DFT results

Compound & Case & Theory & Remark & Log10 of the equilibrium constant at 25 °C \\
\hline
substitution step from [Sn(H$_2$PO$_4$)(OH)$_3$(H$_2$O)$_2$] + H$_3$PO$_4$ to [Sn(H$_2$PO$_4$)$_2$(OH)$_2$(H$_2$O)$_2$] + H$_2$O in water & ligand, in any protonation state: phosphate & ωB97M-V/C-PCM//B3LYP-D4 with no outer waters & not checked against measurements, and ωB97M-V/SMD's mean absolute error on binding constants is 9.3 log units & 9.6 \\
substitution step from [Hf(OH)$_4$(H$_2$O)$_2$] + C$_4$H$_7$NO$_4$ to [Hf(C$_4$H$_5$NO$_4$)(OH)$_2$(H$_2$O)$_3$] + H$_2$O in water & ligand, in any protonation state: iminodiacetate & r²SCAN-D4/SMD//B3LYP-D4 with 12 explicit outer waters & not checked against measurements, and ωB97M-V/SMD's mean absolute error on binding constants is 2.5 log units & 9.8 \\
solution-phase equilibrium C$_{10}$H$_{16}$N$_2$O$_8$ + [Hf(OH)$_2$(H$_2$O)$_6$]²⁺ ⇌ [Hf(C$_{10}$H$_{14}$N$_2$O$_8$)(H$_2$O)$_2$]²⁺ + 6 H$_2$O (solvent: water) & ligand, in any protonation state: ethylenediaminetetraacetate & LC-ωPBE-D3(BJ)/SMD//B3LYP-D4 with no outer waters & not checked against measurements, and ωB97M-V/SMD's mean absolute error on binding constants is 9.3 log units & 25.6 \\
[Hf(OH)$_4$(H$_2$O)$_2$](aq) + C$_9$H$_7$NO ⇌ [Hf(C$_9$H$_6$NO)(OH)$_3$(H$_2$O)](aq) + 2 H$_2$O & ligand, in any protonation state: 8-hydroxyquinolinate & r²SCAN-D4/SMD//B3LYP-D4 with 12 explicit outer waters & not checked against measurements, and ωB97M-V/SMD's mean absolute error on binding constants is 2.5 log units & 8.2 \\